Computed values

Compound & Space group & Functional & E$_{f}$ [eV per atom] \\
\hline
Ru6Si & P21/m & r2SCAN & -0.15 \\
Sn$_{2}$Cu$_{3}$O$_{5}$ & P1, no. 1 & r2SCAN+rVV10 & -1.28 \\
CrInO$_{4}$ & Cmcm, no. 63 & r2SCAN+U & -1.78 \\
Mn$_{4}$BiCsTe$_{3}$ & Amm2, no. 38 & r2SCAN+rVV10 & -0.58 \\
SnNi$_{2}$O$_{4}$ & Fd$\bar{3}$m, no. 227 & r2SCAN+U & -1.48 \\
Ni$_{4}$FeGeTe$_{2}$ & R3m, no. 160 & r2SCAN & -0.19 \\
KTiCd₅ & P2₁/m & r2SCAN & 0.11 \\
SrBC₂ & Pnma & r2SCAN+rVV10 & -0.28 \\
VBiO$_{4}$ & R3m, no. 160 & r2SCAN & -1.99 \\
InScN & Pmmn, no. 59 & r2SCAN & -1.43 \\
NbTaIrO$_{7}$ & R3m, no. 160 & r2SCAN+rVV10 & -2.09 \\
CoCu$_{2}$O$_{2}$ & Cccm, no. 66 & r2SCAN+U & -0.71 \\